reaction of the NH2O⁻ anion with GeH2(OH)–SiH3 (model compound for SiGe) that cleaves the Ge–Si linkage in water, 3 further explicit waters, etchant at 1 mol/L, an alternative to the lowest path found, direct path with no adduct by r2SCAN-D4/SMD//B3LYP-D4 (remark: this method missed its lab check; rough, as a constrained structure stands in for a saddle; ωB97M-V's barriers for Ge and SiGe are far above those from measured etch rates) -> activation free energy at 25 °C (largest rise from the reactants or any earlier minimum) 93.5 kJ/mol
W(110) bearing 0.5 ML O at threefold hollow sites in a (2×1) arrangement, band of the Hf-O stretch of O bonded to Hf and two W (mixed with the W-O stretch of O bonded to Hf and two W; one mode per cell) at the reacting site after the step HfCl4 → HfCl3* + Cl*, 1.1 nm² cell by rev-vdW-DF2 (remark: such values missed their lab check in r2SCAN+rVV10; the product may have lower forms) -> harmonic frequency ω 636 cm^-1
Pt segregated at the Σ5 (210)[001] symmetric tilt grain boundary in fcc Ir, one solute atom per 0.83 nm² by r²SCAN (remark: not checked against measurements; the fracture surfaces are metastable) -> E(solute at its most stable site on either fracture surface) − E(solute on a substitutional site in bulk Ir) -1.00 eV
ligand-exchange equilibrium [Mo(H2O)6]³⁺ + C2H4NO2⁻ ⇄ [Mo(C2H4NO2)(H2O)4]²⁺ + 2 H2O in aqueous medium, ligand, in any protonation state: glycinate by ωB97M-V/SMD//B3LYP-D4 with 12 explicit outer waters (remark: this method missed its lab check; the method's mean absolute error on like measurements is 2.5 log units) -> binding constant expressed as log10 K at 25 °C 9.0, Δ_rG⦵(25 °C) -51.2 kJ/mol
EtOH adsorbed on Pt(111), with a quarter layer of O in fcc hollows (2×2), coverage 0.94 per nm², intact by rev-vdW-DF2 (remark: not checked against measurements) -> adsorption energy, defined as E(adsorbate/surface) − E(surface) − E(free adsorbate) -0.71 eV
layered hexagonal ZnO alloyed with Li and Al (16.7% and 16.7% of the cation sublattice, respectively), flat layers imposed, stress-free, one quasi-random Zn32Li8Al8O48 cell by r2SCAN+rVV10 -> mean Bader net atomic charge on zinc 1.31 e, mean Bader net atomic charge on lithium 0.90 e, mean Bader net atomic charge on aluminum 2.58 e, mean Bader net atomic charge on oxygen -1.45 e
a-Si:H with 10 at.% H (H12Si108 model), one Xe atom by rev-vdW-DF2 on r2SCAN+rVV10 geometries (remark: not checked against measurements; a learned potential made the glass) -> median over 5 cells of the minimum solution energy (relative to the free gas, negative if bound) 0.37 eV
Mn substituting for Al at the Σ5 (310)[001] symmetric tilt grain boundary in θ-CuAl2, 1.1 solute atoms per nm² by r²SCAN (remark: not checked against measurements; may include another fault beside the boundary) -> E_seg at the most stable site vs. the same site type in bulk CuAl2 (negative if bound) -0.40 eV
amorphous phase of In-Ga-Zn-O with 1:3:6 cation stoichiometry, O atom (bonded to 3 Zn; 3.90 Å from the defect) at interstitial H (charge +1; as a hydroxyl; nearest metals Zn at 2.4 Å, Zn at 2.4 Å, Zn at 2.6 Å, Ga at 2.8 Å and Zn at 2.8 Å) by LAK on r2SCAN geometries (remark: such values missed their lab check; a learned potential made the glass; includes a lasting rearrangement of the glass) -> nuclear quadrupole coupling constant C_Q of ¹⁷O 3.35 MHz
cristobalite-like GeSe2 (I-42d), Pd on Ge's site by G0W0 from r2SCAN + r2SCAN+rVV10 relaxation energies (remark: less sure for a partly filled d or f shell; a charge may not be stable; not converged with the cell's size; not checked against measurements) -> (-3/-2) level relative to the valence band maximum 2.48 eV
OH-terminated amorphous SiO2 (4.1 OH nm⁻²), Cl atom (in Cl2Ge; bonded to Ge; one of 2 alike) of the adsorbed product of the step O-H* + O-GeCl3* → (O)2GeCl2* + HCl (earlier: GeCl4 binds at O-H and loses Cl as HCl), coverage 0.69 per nm² by r2SCAN ΔSCF on r2SCAN+rVV10 geometries (remark: its lab check passed, but had no case like this; one small patch, and a learned potential made the glass; the surface is metastable, as it has a lower form; the product may have lower forms) -> Cl 2p3/2 binding energy (referenced to the vacuum level of the adsorbate-free surface, calibrated to one measured line) 205.84 eV
purple plague (Fm-3m), substitutional Zn on the Al site by r²SCAN (remark: not checked against measurements) -> dissolution energy of Zn with elemental bulk Zn and Al as reference states 0.53 eV
a shorted capacitor of polar (Pca21) ZrO2 (001) between Mo(110) electrodes, 8 cation planes thick, bcc Mo strained to fit the film, abrupt single-domain model, polarization counted from cubic fluorite, polarized from bottom to top, with one O moved from the film's outermost layer into the electrode at the bottom interface, one per 80 Å², neutral cell by PBEsol with a finer k-mesh on r2SCAN+rVV10 geometries (remark: the same calculation in r2SCAN+rVV10 missed its lab check) -> energy with that O displaced into the electrode, relative to leaving it in place 2.76 eV
carbon-doped Si3Ge (P-4m2) containing 3.8×10²⁰ cm⁻³ of substitutional C_Si (1.04% of that sublattice), ordered alloy, periodic array of neutral dopants, site beside 4 Si, at the undoped r2SCAN lattice, site symmetry -42m, no spin-orbit coupling by LAK on r2SCAN geometries (remark: not checked against measurements; another form is close in energy, and other methods may prefer it) -> energy of the conduction valley at 0.33 of the way from Γ to Z relative to the band edge in the undoped host 0.156 eV, shift on doping of the conduction valley located 0.33 of the way from Γ to Z relative to the conduction band minimum 0.014 eV
a single Zr adatom at an A step (with a square microfacet) of Al(111) by r2SCAN+rVV10 (remark: this method missed its lab check on metal adatoms; the adatom is metastable, as it's lower once it enters or rearranges the surface) -> E_ads at the step foot (vs. free atom, negative = bound) -5.295 eV
3C-silicon carbide (F-43m), complex of substitutional B on the Si site and a C antisite on the Si site, 3C polytype, charge 0, Cs symmetry, local vibrational mode: the 6th highest of 6, mostly of atoms other than the defect's C and B, in a phonon gap by r²SCAN (remark: its lab check passed, but had no case like this) -> harmonic vibrational frequency shift on substituting ¹³C for the defect's ¹²C -1.4 cm^-1